crystal	case	theory	remark	result
Cl transfer to the surface (SiCl$_{2}$* → SiCl* + Cl*) on the Si-terminated CoSi$_{2}$(111) slab with a preadsorbed O layer of 10.8 atoms nm⁻²	supercell area of 1.12 nm²	RPBE//rev-vdW-DF2	the surface itself rearranges; the layer rearranges into a lower form than its reference; an adsorbed state may be short-lived; the layer has a lower arrangement that the search missed; may include a further rebuilding of the surface; only an estimate, as no saddle converged	E$_{a}$,rev (from separately adsorbed products) 1.29 eV
a 2-atom Sb cluster on Cu(100)	lowest flat-lying form	r²SCAN+rVV10	-	minimum Sb–Sb distance within the cluster 2.92 Å; nearest-neighbour distance to surface Cu 2.55 Å; Bader net charge on the supported cluster (positive = electron-deficient) 0.05 e; μ$_{spin}$(cluster), Hirshfeld 0.0 Bohr magnetons; cluster/support interaction energy with the isolated cluster kept at its adsorbed geometry (positive for attraction) 5.65 eV